Computed values

We ran PBEsol on Co4AgRuAl4 (P2/m) and found that its Ag–neighbour distance averaged over the 12 closest atoms is 2.713 Å and its Ru–neighbour distance averaged over the 12 closest atoms is 2.684 Å.
We ran r2SCAN on AgAu₅In (Cm) and found that its Ag–neighbour distance averaged over the 12 closest atoms is 2.934 Å and its Au–neighbour distance averaged over the 12 closest atoms is 2.941 Å.